a-HfO$_2$ with an OH site density of 6.7 sites/nm², bis(ethylcyclopentadienyl)ruthenium adsorbed on a full inhibitor layer of bis(dimethylamino)dimethylsilane (bound by SiMe2(NMe2)2 + H* → SiC4H12N* + C2H7N; 1.7 per nm²), surface cell area 1.19 nm² by r2SCAN+rVV10 (remark: one patch of a glass that a learned potential made) -> d$_{min}$(H_molecule–Hf_surface) 3.22 Å, Δz of the precursor's Ru from the undisturbed layer's top heavy atom, positive above it 0.8 Å, net Bader charge of the adsorbed molecule 0.01 e
Si, H$_{\mathrm{i}}$ defect, charge 0, spin 1/2, about D3d symmetry, nucleus: Si with 4 Si at 2.35 to 2.36 Å, 4.15 Å from the atom with the most spin, mean of 6 alike by DD-PBE0 on HSE06 geometries (remark: this charge is never the stable one; probably depends on the cell's size; the isotropic part lacks core polarization) -> A$_{iso}$(²⁹Si) -6.64 MHz, b(²⁹Si) (A∥ = a + 2b) -0.06 MHz
SiHMe3 adsorbed on α-quartz SiO2(0001) with 9.7 geminal silanols per nm², adsorbed without dissociation, 0.70/nm² by ωB97M-V//r2SCAN+rVV10 (remark: the same calculation in r2SCAN+rVV10 missed its lab check) -> adsorption energy (negative if bound) -0.43 eV
(0001) surface of wurtzite CoO bearing 5.7 bridging OH groups per square nanometre, representing cobalt native oxide, reaction HfCl4 → HfCl3* + Cl*, surface cell area 1.40 nm² by optB88-vdW//r2SCAN+rVV10 (remark: not checked against measurements; this method nearly closes the oxide's gap) -> annealed-surface reaction energy, separated reactants to adsorbed products -3.28 eV
a vacancy of Mo in free-standing monolayer 2H-MoS2 by HSE (remark: may be a broken-symmetry spin state; such sites, shapes and spins missed their lab check) -> overall spin moment when the charge is +1 1 μB, overall spin moment when the charge is 0 0.0 μB
Rh(CO)(NO)⁻ formation through loss of neutral CO in DEA to gaseous Rh(CO)$_2$(NO) by B2GP-PLYP-D3(BJ)//ωB97X-D3(BJ) (remark: not checked against measurements) -> 0 K thermochemical threshold energy 0.61 eV
Pb2ZrTiO6 (space group R3m), La on Pb's site, on the 3a site with 9 O neighbours at a mean 2.77 Å by HSE -> shortest La–O bond length, q = +1 2.49 Å, off-center displacement of La (charge state +1) 0.11 Å, shortest La–O bond length, q = 0 2.47 Å, off-center displacement of La (charge state 0) 0.12 Å
pristine (0001) facet of α-phase Al$_2$O$_3$, C atom (bonded to H, 2 C and Ru; one of 8 alike) of intact adsorbed Ru(EtCp)2, at a coverage of 0.73/nm² by r2SCAN ΔSCF on r2SCAN+rVV10 geometries (remark: not checked against measurements) -> core-level C 1s binding-energy shift (relative to C bonded to H, 2 C and Ru in gaseous Ru(EtCp)2, 1.43, 1.43 and 2.18 Å from its heavy neighbours) 0.28 eV, initial-state part of the C 1s shift (relative to C bonded to H, 2 C and Ru in gaseous Ru(EtCp)2, 1.43, 1.43 and 2.18 Å from its heavy neighbours) 1.08 eV, final-state (screening) part of the C 1s shift (relative to C bonded to H, 2 C and Ru in gaseous Ru(EtCp)2, 1.43, 1.43 and 2.18 Å from its heavy neighbours) -0.80 eV
a free-standing (001) film of 2 cation layers cut from polar orthorhombic (Pca21) ZrO2, polar axis c, with 2 H2O taken up on each face and 1 × (H⁺ taken off on the positive face and H⁺ added on the negative face) per 27 Å² cell by r2SCAN+rVV10 (remark: not checked against measurements; sensitive to the arrangement of H; the k-mesh can miss a band edge) -> depth of the bulk conduction band minimum below the vacuum level of the positive polar face 1.84 eV, χ (bulk CBM, P⁻ surface) 1.48 eV
single gas-phase pair of neutral Zr and Sb atoms, for the lowest-energy unrestricted determinant found by scalar-relativistic PBE0 (remark: unlike r2SCAN's) -> net number of unpaired spins at a separation of 0.35 Å 1
nickel cluster (n = 2) on a bare MgO(100) substrate, most stable structure located, not reacted with the substrate by GGA-PBEsol (remark: the same calculation in r2SCAN+rVV10 missed its lab check) -> E$_b$ = [n E$_{adatom}$/slab − E$_{cluster}$/slab − (n − 1) E$_{slab}$]/n 0.64 eV, E$_{detach}$ (one atom to an isolated adatom) 1.28 eV, energy per atom above the bulk-metal reference 2.73 eV, average energy per atom needed to remove all atoms of the cluster from the surface to vacuum as free atoms 2.73 eV
single gas-phase pair of neutral Mn and Se atoms, lowest state identified, atoms colliding head-on, vs. initial relative kinetic energy by scalar-relativistic MP2 (remark: not checked against measurements; less sure, as one determinant describes the pair poorly) -> closest-approach distance at 100 eV 1.010 Å
Al$_2$Au (space group Fm$\bar{3}$m), H bound to the Al vacancy, H adjacent to 1 Au and 1 Al by r²SCAN -> d$_{min}$(H-Au) 1.77 Å, d$_{min}$(H-Al) 1.83 Å, d(H–V_Al) with the vacancy at the nearest ideal Al site 1.32 Å
Mg-substituted polar orthorhombic HfO$_2$ with Mg on 3.12% of cation sites and 1.56% of the O sites vacant to compensate it, film orientation (001), biaxial strain -3%, one Hf$_{31}$MgO$_{63}$ SQS, switching path: uniform, polar ↔ spacer layer swap by LDA (remark: not checked against measurements) -> energy barrier for polarization reversal 78.4 meV per formula unit, reaction energy of polarization switching, E$_{final}$ − E$_{initial}$, without dopant rearrangement 30.2 meV per formula unit, switched charge density along c divided by two (P$_s$) 60.9 μC cm⁻²
the Ni adatom on Ni/Si-terminated fluorite NiSi2(331), ideal cut, lowest-energy termination by r2SCAN + transition-state theory with r2SCAN vibrations (remark: this method missed its lab check on pure metals' adatoms; which defect holds an off-stoichiometry is unsure; a lower path may exist; this ideal face wouldn't be stable in equilibrium) -> log10 of the surface mass-transport diffusivity δD (cm³/s) at 100 °C along [$\bar{1}$10], stoichiometric crystal -48.7, log10 of the surface mass-transport diffusivity δD (cm³/s) at 300 °C along [$\bar{1}$10], stoichiometric crystal -34.6, log10 of the surface mass-transport diffusivity δD (cm³/s) at 400 °C along [$\bar{1}$10], stoichiometric crystal -30.7
AlRu (space group Pm$\bar{3}$m), Ar$_{\mathrm{Al}}$ defect by RPBE + defect scattering theory (remark: not checked against measurements; may not be converged with the cell's size) -> residual resistivity per atomic percent in the dilute limit 1.70 μΩ cm per at.%